DFT results

Compound; Symmetry; Functional; Sc 3d PDOS per atom integrated over occupied states; Sc 3d-band center vs. E_F (occupied states) [eV]; Ru 4d PDOS per atom integrated over occupied states; Ru 4d-band center vs. E_F (occupied states) [eV]; Pd 4d PDOS per atom integrated over occupied states; Pd 4d-band center vs. E_F (occupied states) [eV]
Sc3RuPd2; P4/mmm, no. 123; DFT-r2SCAN; 1.8; -2.36; 7.5; -2.14; 9.3; -3.72